Simulation summary

Si, (Vac$_\text{Si}$ + As$_\text{Si}$) complex, charge 0, spin 1/2, about Cs symmetry, nucleus: Si with 4 Si at 2.36 Å, 5.91 Å from the atom with the most spin by PBEsol on HSE06 geometries (remark: the isotropic part lacks core polarization) -> Fermi-contact hyperfine coupling a for silicon-29 -13.8 MHz, anisotropic ²⁹Si hyperfine constant b (A∥ = a + 2b) -1.77 MHz
beta-Si$_{3}$N$_{4}$ in P6$_{3}$/m, (O$_\text{N}$ + Mg$_\text{Si}$) complex, charge +1, spin 1, on the N site with 3 Si at a mean 1.74 Å, about C1 symmetry, nucleus: Si with 4 N at 1.71 to 1.74 Å, 1.74 Å from the atom with the most spin by r2SCAN on HSE06 geometries (remark: the isotropic part lacks core polarization) -> Fermi-contact hyperfine coupling a for silicon-29 14.2 MHz, anisotropic ²⁹Si hyperfine constant b (A∥ = a + 2b) -0.13 MHz
4H-SiC, Cr$_\text{Si}$, 4H polytype, charge -2, spin 2, on the quasi-cubic site of Si, about C3v symmetry, nucleus: Si with 4 C at 1.83 to 1.91 Å, 3.07 Å from the atom with the most spin, mean of 3 alike by PBEsol on HSE06 geometries (remark: the isotropic part lacks core polarization) -> Fermi-contact hyperfine coupling a for silicon-29 -7.06 MHz, anisotropic ²⁹Si hyperfine constant b (A∥ = a + 2b) -0.61 MHz
alpha-quartz SiO2 in P3221, B on Si's site next to F on O's site, charge -1, spin 1/2, about C1 symmetry, nucleus: Si with 3 O at 1.65 Å, with the most spin by PBEsol on HSE06 geometries (remark: this charge is never the stable one; the isotropic part lacks core polarization) -> Fermi-contact hyperfine coupling a for silicon-29 -1483 MHz, anisotropic ²⁹Si hyperfine constant b (A∥ = a + 2b) -50.5 MHz